First-principles data

- 3C-silicon carbide, Co hopping between interstitial positions, 1+ charge state, unpaired electrons: 2: CCSD(T) embedded in RPA+ (remark: The region's orbitals weren't clearly set apart from the rest in both structures, so the two regions may not be alike; The program warned of embedding_open_shell_cut; this method missed its lab check) migration energy E_m for 3D transport 2.51 eV
- monoclinic hafnia, Pd hopping between interstitial positions, 2+ charge state: r²SCAN migration barrier within the (1 0 0) plane 3.72 eV, upper bound on the 3D migration barrier 3.95 eV